DFT results

Calculations on a gallium-on-silicon substitution complexed with a gallium-on-silicon substitution in 4H-silicon carbide (P6<sub>3</sub>mc) (4H polytype, charge -1, spin 1/2, on the hexagonal site of Si and the hexagonal site of Si, about Cs symmetry, nucleus: Si with 4 C at 1.83 to 1.89 Å, 1.83 Å from the atom with the most spin) with r2SCAN on HSE06 geometries (remark: the isotropic part lacks core polarization) yield an isotropic ²⁹Si hyperfine coupling a of 17.3 MHz and an axial ²⁹Si hyperfine coupling b (A∥ = a + 2b) of -0.18 MHz.

Calculations on a substitutional gold impurity complexed with a substitutional gallium impurity in diamond cubic silicon (Fd-3m) (charge 0, spin 1, about C3v symmetry, nucleus: Si with 3 Si at 2.34 to 2.37 Å and 1 Ga at 2.39 Å, 4.01 Å from the atom with the most spin, mean of 3 alike) with HSE (remark: the ground state is unsure; the isotropic part lacks core polarization) yield an isotropic ²⁹Si hyperfine coupling a of -6.51 MHz and an axial ²⁹Si hyperfine coupling b (A∥ = a + 2b) of -1.94 MHz.